Calculated properties

Crystal  Space group  Case  Method  Remark  Result  lab value
Ge1 Mg1 N2  R3m  -  MACE-MPA-0+D3(BJ) (machine-learned potential)  -  Hill shear modulus 65.07 GPa; Young's modulus (Voigt–Reuss–Hill average) 167.4 GPa; second-order elastic constant C11 248.8 GPa; second-order elastic constant C12 79.23 GPa; second-order elastic constant C13 55.21 GPa; second-order elastic constant C33 299.2 GPa  -
Ca2 Se1 Te1  R-3m  -2% biaxial strain in the (10-10) plane  HSE06@PBE  -  theoretical smallest valence-to-conduction band gap at the same k-point 3.279 eV  -
Al1 Co1 Mn1 Si1  F-43m  -  r²SCAN  -  avg. Fermi velocity vF 3.504 10⁵ m/s  -
Co2 In1 Sb1  P2_1  at 4 GPa  PBE  doubtful  mean density of states in a window of roughly ±0.2 eV centred on EF 0.485 states/eV per atom  -
wurtzite MgO  P6_3mc  -  PBEsol  -  total (electronic + ionic) dielectric constant 6.2  MgO (phase not stated): static permittivity 9.65 (298 K, 10 kHz to 1 MHz)
Al3 Cu1 In2 O8  Cm  +0.8% biaxial strain in the (001) plane  PBE  doubtful  mean density of states in a window of roughly ±0.4 eV centred on EF 0.111 states/eV per atom; spin polarisation of the electronic states near the Fermi level -23.16 %  -
CuLi2Sb  Fm-3m  -  PBE+D4  -  volume 15.3 Å³/atom  -
ScInN2  R-3m  at 4 GPa  r²SCAN  without LO-TO splitting  maximum zone-center phonon frequency (no LO-TO splitting) 615 cm^-1  -